[PBEsol (partly with r2SCAN force constants) + T-matrix and Boltzmann transport] zinc-blende SiC, cadmium incorporated on the silicon sublattice, charge -2, no free-carrier scattering, 1e20 defects/cm³ (remark: the same calculation in r2SCAN missed its lab check on dopants that give free carriers; the defect's scattering is probably a little low; may not be converged in the phonon mesh; from a small supercell, whose images affect the defect strongly): lattice thermal conductivity at 300 K with a boundary scattering length of 20 nm = 29.7 W/(m K), lattice thermal conductivity at 300 K with a boundary scattering length of 100 nm = 64.9 W/(m K), lattice thermal conductivity at 300 K with a boundary scattering length of 1000 nm = 102 W/(m K)